Simulation summary

The La_{Hf}–Cu_{i} center in monoclinic HfO2 (charge -1, spin 1/2, about C1 symmetry, nucleus: O with 4 Hf at 2.10 to 2.26 Å, 2.88 Å from the atom with the most spin) was studied in HSE06 (remark: this charge is never the stable one), where its isotropic ¹⁷O hyperfine constant A_iso equals -16.0 MHz, its anisotropic part b of the ¹⁷O hyperfine interaction (A∥ = a_iso + 2b) equals -7.65 MHz, its nuclear quadrupole coupling constant of ¹⁷O equals -0.65 MHz, its η_EFG equals 0.14, its integrated spin magnetization in the atom's Voronoi volume equals 0.068 electrons and its spin-up minus spin-down s occupation in the atom's PAW sphere equals 0.002 electrons.
Within PBEsol on HSE06 geometries, the Ga_{Al}–N_{O} center in α-Al2O3 (No. 167) (charge +2, spin 1/2, about C1 symmetry, nucleus: O with 3 Al at 1.87 to 2.06 Å and 1 Ga at 2.01 Å, 2.54 Å from the atom with the most spin) is found to have an isotropic ¹⁷O hyperfine constant A_iso of -5.01 MHz, an anisotropic part b of the ¹⁷O hyperfine interaction (A∥ = a_iso + 2b) of -9.77 MHz, a nuclear quadrupole coupling constant of ¹⁷O of 2.17 MHz and an integrated spin magnetization in the atom's Voronoi volume of 0.060 electrons.
Pt on Zr's site in monoclinic ZrO2 (P21/c) (charge -3, spin 1/2, about C1 symmetry, nucleus: O with 4 Zr at 2.10 to 2.30 Å, 4.63 Å from the atom with the most spin) was studied in PBEsol on HSE06 geometries (remark: this charge is never the stable one), where its isotropic ¹⁷O hyperfine constant A_iso equals -5.06 MHz, its anisotropic part b of the ¹⁷O hyperfine interaction (A∥ = a_iso + 2b) equals -1.52 MHz, its nuclear quadrupole coupling constant of ¹⁷O equals -0.72 MHz and its integrated spin magnetization in the atom's Voronoi volume equals 0.012 electrons.